{"formula": "InSb3SeTe5", "sg": "R3m", "case": "neutral Se-on-Sb antisite (site 3 of 3), 40-atom cell, from the pure elements", "xc": "r2SCAN+D3(BJ)", "formation energy [eV]": 1.15}